Calculations on Pd₂CuSn₂ (P-3m1) with HISS+SOC yield a mean density of states in a window of roughly ±0.2 eV centred on E_F of 0.236 states/eV per atom.
With GGA-PBEsol, we obtain for TaTiSi₂C₄ (P3m1) a mean density of states in a window of roughly ±0.2 eV centred on E_F of 0.297 states/eV per atom, an arithmetic mean of the Voigt and Reuss shear moduli of 77.89 GPa, a modulus of elasticity (Hill average) of 206.9 GPa, an elastic stiffness coefficient c11 of 356.1 GPa, an elastic stiffness coefficient c12 of 118.7 GPa and an elastic stiffness coefficient c13 of 122.9 GPa.
With r2SCAN+rVV10, we obtain for C15 NbCr₂ ((001)-plane biaxial strain: +1.5%) a mean density of states in a window of roughly ±0.2 eV centred on E_F of 0.961 states/eV per atom, a strain energy per atom of 4.074 meV/atom and an avg. in-plane stress (+ = tension) of 3.099 GPa.
Calculations on ZrMoIr6 (P4/mmm) with r²SCAN yield a mean density of states in a window of roughly ±0.2 eV centred on E_F of 0.378 states/eV per atom.
With r2SCAN+SOC, we obtain for ZnPd2Cu (Fm-3m) (+0.8% biaxial strain in the (110) plane) a mean density of states in a window of roughly ±0.2 eV centred on E_F of 0.166 states/eV per atom, an avg. Fermi velocity v_F of 9.999 10⁵ m/s, a strain energy per atom of 1.525 meV/atom and an avg. in-plane stress (+ = tension) of 2.207 GPa.
Calculations on LaNi₂P₂ (I4/mmm) ((001)-plane biaxial strain: +1%) with v2-sregTM yield a mean density of states in a window of roughly ±0.2 eV centred on E_F of 0.393 states/eV per atom.
Calculations on TaNb3Ni2 (Amm2) (-2.4% biaxial strain in the (100) plane, other dimensions held) with BEEF-vdW yield a mean density of states in a window of roughly ±0.2 eV centred on E_F of 0.803 states/eV per atom, a strain energy per atom of 24.48 meV/atom and an avg. in-plane stress (+ = tension) of -10.36 GPa.
Calculations on Zr2CoNi (P21/m) (-1% biaxial strain in the (001) plane) with optB88-vdW yield a mean density of states in a window of roughly ±0.2 eV centred on E_F of 0.854 states/eV per atom.
With N12, we obtain for NbIr (P4/mmm) (-0.8% biaxial strain in the (110) plane) a mean density of states in a window of roughly ±0.2 eV centred on E_F of 0.804 states/eV per atom, an avg. Fermi velocity v_F of 6.120 10⁵ m/s, a strain energy per atom of 2.273 meV/atom and an avg. in-plane stress (+ = tension) of -2.462 GPa.
Calculations on PbSi₆C (P3m1) with GFN1-xTB (tight binding) yield a mean density of states in a window of roughly ±0.2 eV centred on E_F of 0.322 states/eV per atom.
With SCAN, we obtain for Sn₃Pb₃Si₂ (P3m1) (biaxially strained by +1% in the (0001) plane, cell otherwise fixed) a mean density of states in a window of roughly ±0.2 eV centred on E_F of 0.195 states/eV per atom.
Calculations on white tin (Sn) with optB88-vdW yield a mean density of states in a window of roughly ±0.2 eV centred on E_F of 0.510 states/eV per atom and an avg. Fermi velocity v_F of 12.04 10⁵ m/s.
With HSE06+D3(BJ), we obtain for ZrTi₂Se₆ (P-3m1) ([1-100] axis strained uniaxially by -3.6%) a mean density of states in a window of roughly ±0.2 eV centred on E_F of 0.106 states/eV per atom, a strain energy per atom of 10.42 meV/atom and a uniaxial stress (+ tensile, − compressive) of -4.281 GPa.
Calculations on La4Ag3Zn (P4/mmm) (at 4 GPa) with vdW-DF3-opt2 yield a mean density of states in a window of roughly ±0.2 eV centred on E_F of 1.008 states/eV per atom.
Calculations on ScZnNiIn (F-43m) with BLYP yield a mean density of states in a window of roughly ±0.2 eV centred on E_F of 0.551 states/eV per atom and an avg. Fermi velocity v_F of 4.385 10⁵ m/s.
Calculations on CaAlYZn (P4mm) with DFT-LDA yield a mean density of states in a window of roughly ±0.2 eV centred on E_F of 0.612 states/eV per atom and an avg. Fermi velocity v_F of 3.572 10⁵ m/s.
With r²SCAN, we obtain for La₂CuGeAl₆ (P4mm) a mean density of states in a window of roughly ±0.2 eV centred on E_F of 0.423 states/eV per atom.
With BEEF-vdW, we obtain for WGe (P2₁3) a mean density of states in a window of roughly ±0.2 eV centred on E_F of 0.645 states/eV per atom.
With HSE06+D3(BJ), we obtain for Zr₃SeTe₅ (P3m1) ((0001)-plane biaxial strain: +0.8%) a mean density of states in a window of roughly ±0.2 eV centred on E_F of 0.181 states/eV per atom, a strain energy per atom of 1.099 meV/atom and an avg. in-plane stress (+ = tension) of 0.851 GPa.
With r2SCAN+D3(BJ), we obtain for Zn3GaAl (P63mc) (remark: doubtful: the k-mesh, or the interpolation on it, may be too coarse) a mean density of states in a window of roughly ±0.2 eV centred on E_F of 0.205 states/eV per atom.
With rMS-RPBEl, we obtain for Nb₃V₂Cr (Cmmm) a mean density of states in a window of roughly ±0.2 eV centred on E_F of 1.527 states/eV per atom.
With MS-B86bl, we obtain for Ni₃Pb (P6₃/mmc) a mean density of states in a window of roughly ±0.2 eV centred on E_F of 0.725 states/eV per atom.
Calculations on LaCu₂Zn₂ (I4/mmm) ((110)-plane biaxial strain: +2%) with AM05 yield a mean density of states in a window of roughly ±0.2 eV centred on E_F of 0.628 states/eV per atom, a strain energy per atom of 2.158 meV/atom and an avg. in-plane stress (+ = tension) of 0.945 GPa.
With SOGGA, we obtain for In₄NAs₃ (Pmm2) a mean density of states in a window of roughly ±0.2 eV centred on E_F of 0.053 states/eV per atom.
Calculations on PdAl₂ (Fm-3m) (applied [110]–[001] shear of +2.25%) with rSCAN yield a mean density of states in a window of roughly ±0.2 eV centred on E_F of 0.368 states/eV per atom, an avg. Fermi velocity v_F of 11.00 10⁵ m/s, a strain energy per atom of 0.847 meV/atom and a shearing stress (τ) of 0.798 GPa.
Calculations on TaRu2RhAl2 (P4mm) with GGA-PBEsol yield a mean density of states in a window of roughly ±0.2 eV centred on E_F of 0.481 states/eV per atom, an arithmetic mean of the Voigt and Reuss shear moduli of 85.59 GPa, a modulus of elasticity (Hill average) of 227.2 GPa, an elastic stiffness coefficient c11 of 269.2 GPa, an elastic stiffness coefficient c12 of 172.5 GPa and an elastic stiffness coefficient c13 of 189.2 GPa.
Calculations on LuCuAl (P6₃/mmc) with GGA-PBEsol yield a mean density of states in a window of roughly ±0.2 eV centred on E_F of 0.576 states/eV per atom, an orientationally averaged unscreened plasma frequency of 5.623 eV, an intraband plasma energy for polarisation parallel to the basal plane of 4.868 eV, a c-axis unscreened plasma energy of 6.888 eV, a ρ_0λ averaged over transport directions of 10.25 10⁻¹⁶ Ω m² and an in-plane ρ_0 × λ (⊥ c) of 13.77 10⁻¹⁶ Ω m².
Calculations on SrIrCuZn (R3m) ([1-100] axis strained uniaxially by -1%) with PBEsol+SOC yield a mean density of states in a window of roughly ±0.2 eV centred on E_F of 0.445 states/eV per atom and an avg. Fermi velocity v_F of 4.456 10⁵ m/s.
Calculations on CaPd₂PSi (I4mm) with rev-vdW-DF2 yield a mean density of states in a window of roughly ±0.2 eV centred on E_F of 0.450 states/eV per atom.
With TASK, we obtain for Sc₃ZnN (Pm-3m) (remark: doubtful: the average over energy may be far from the value at the Fermi level itself, and can even change the other way) a mean density of states in a window of roughly ±0.2 eV centred on E_F of 0.186 states/eV per atom.
With GGA-PBEsol, we obtain for Pb₃Ge₃Si₂ (Pmm2) a mean density of states in a window of roughly ±0.2 eV centred on E_F of 0.156 states/eV per atom, an arithmetic mean of the Voigt and Reuss shear moduli of 20.25 GPa, a modulus of elasticity (Hill average) of 53.39 GPa, a Poisson's ratio (Voigt–Reuss–Hill average) of 0.318, a longitudinal acoustic velocity (polycrystalline average) of 3.399 km s⁻¹ and an isotropic aggregate V_S of 1.754 km s⁻¹.
With DFT-LDA, we obtain for MoGeC₂ (P3m1) (in the MoSiC₂ lattice) a mean density of states in a window of roughly ±0.2 eV centred on E_F of 0.376 states/eV per atom.